formula, space group, case, theory, remark, surface energy γ [J/m2]
RbIrTe2 (11-20), R-3m, 8.2 Å slab, GGA-PBEsol, -, 0.61
ScZr3Ru4, R-3m, "(10-10) surface, 3.9 Å film", vdW-DF-C09, doubtful: it includes the strain energy of another functional's geometry, 2.82